DFT results

r2SCAN+D3(BJ) run on 4H-SnS2 (P63mc, No. 186), external pressure of 6 GPa finished: onset of strong absorption (10 per μm) = 2.542 eV, reflectance at 589 nm = 28.90 %, refractive index at 589 nm = 3.325, extinction coefficient at 589 nm = 0.052, refractive index at 193 nm = 2.705, extinction coefficient at 193 nm = 2.673; vs observed: SnS2 (P-3m1) at ambient pressure: refractive index 2.16 (at 589 nm, least principal value)
HSE06 run on rhombohedral NiSrH6 (R-3m, No. 166) finished: onset of strong absorption (10 per μm) = 3.714 eV, refractive index at 589 nm = 2.217, extinction coefficient at 589 nm = 0.000, refractive index at 193 nm = 1.648, extinction coefficient at 193 nm = 1.136